Computed values

Pb5MgSeTe5 (space group P3m1); r2SCAN; conduction-band effective mass 0.25 m0